Compound; Space group; Case; Functional; Theoretical energy band gap [eV]
LiCuCl₂; R3̄m, rhombohedral; at 3 gigapascals; HSE06; 4.20
InAlPSb; Pmm2; -; HSE06; 0.74